Simulation summary

[HSE06 on r²SCAN geometries] InGaZnO4 with an amorphous structure, O atom (bonded to 1 Ga and 2 Zn; 3.58 Å from the defect) at interstitial H (charge +1; as a hydroxyl; nearest metals In at 2.5 Å, Ga at 2.6 Å, Ga at 2.7 Å, Zn at 2.7 Å and In at 3.0 Å) (remark: such values missed their lab check; a learned potential made the glass): quadrupole coupling C_Q of ¹⁷O = 5.14 MHz